| Formula | Symmetry | Case | Theory | Remark | Result |
|---|---|---|---|---|---|
| LuNaO₂ | P6₃/mmc | +1% [1-100] uniaxial strain | PBEsol | - | strain energy 0.910 meV per atom; longitudinal stress in uniaxial tension (+) or compression (−) 2.212 GPa |
| ordered K₀.₅Rb₀.₅HF₂ | I422 | under 8 GPa pressure | r2SCAN | - | computed band-gap energy 8.47 eV |
| palladium(IV) oxide (PdO₂) | P6₃mc | (0001)-plane biaxial strain: +1.5% | PBEsol+DMFT | - | computed band-gap energy 1.46 eV |
| ordered TlGaSTe₀.₅Se₀.₅ | Pm | - | PET-MAD-S 1.6 (machine-learned potential) | - | formation energy from the elements -0.42 eV/atom |
| KRbSe | P4₂/mmc | - | PET-OMAD-S+D3(BJ) (machine-learned potential) | without LO-TO splitting | highest phonon wavenumber at q = 0 (without LO–TO splitting) 130 cm-1 |
| Zn₄BeSeTe₄ | Imm2 | - | PBEsol | - | static k value 11.0 |
| ordered Mg₀.₂₅Hg₀.₂₅Cd₀.₅Te | Cm | - | PET-OMat-S (machine-learned potential) | - | average volume per atom 36.0 Å³/atom |
| RuLa₂Se | P4/mmm | - | PBEsol+DMFT | - | computed band-gap energy 0.00 eV |
| ZnLa₂Ge | Fm-3m | - | HSE06 | - | N(E) within ~0.2 eV of EF 0.499 states/eV per atom; average band velocity magnitude at EF 5.012 10⁵ m/s; Hill-averaged shear modulus GH 29.49 GPa; E_Hill 75.60 GPa; second-order elastic constant C11 84.44 GPa; second-order elastic constant C12 44.36 GPa |
| VAu₃Se₄ | P-43m | (110)-plane biaxial strain: +1.5% | r²SCAN+rVV10 | - | computed band-gap energy 0.64 eV |
| TiTaN | P31m | - | MACE-MPA-0 (machine-learned potential) | - | formation energy from the elements -1.14 eV/atom |
| AuHgPd₂Sc₂ | Amm2 | - | MS-PBEl | - | average volume per atom 18.0 Å³/atom |